DFT results

Q: What does r2SCAN ΔSCF on r2SCAN+rVV10 geometries give for an F atom (in ClF; bonded to Cl, and to Hf of the surface) of reacted ClF3 (split into ClF2 (on Hf) and F (on Hf)) on amorphous HfO2 with 6.7 F per nm² (coverage 0.84 per nm²) (remark: not checked against measurements; one small patch, and a learned potential made the glass; the surface is metastable, as it has a lower form; other products may be lower; less sure, as electrons probably drifted into a level that the hole pulls down)?
A: The F 1s chemical shift referenced to gas-phase ClF3, mean of 3 F bonded to Cl is -2.18 eV and the ΔBE_final(F 1s) vs. F bonded to Cl in gas-phase ClF3, averaged over 3 atoms of this kind is -1.76 eV.

Q: What does HSE06 ΔSCF on r2SCAN geometries give for Ca_Ga-F_i in wurtzite GaN (charge -2, atom: F with 5 Ga at 1.99 to 2.59 Å, 1 Ca at 2.08 Å and 6 N at 2.33 to 2.56 Å, part of the defect) (remark: such values missed their lab check, which had only other elements)?
A: The F 1s core-level binding energy shift relative to substitutional F on the N site in charge state +2 is -4.29 eV.